{"formula": "InGaZnO₄ in the amorphous state", "case": "Ga atom (bonded to 4 O; 2.39 Å from the defect) at interstitial H (charge -1; as a hydroxyl; nearest metals Ga at 2.4 Å, Zn at 2.6 Å, In at 2.8 Å, Ga at 3.1 Å and Zn at 3.3 Å)", "xc": "DFT-r2SCAN", "remark": "such values missed their lab check; a learned potential made the glass; metals trap two of the electrons, and in HSE06 such forms are almost never as stable as charge +1; includes a lasting rearrangement of the glass", "⁷¹Ga C_Q [MHz]": -24.6, "electric field gradient asymmetry parameter": 0.86}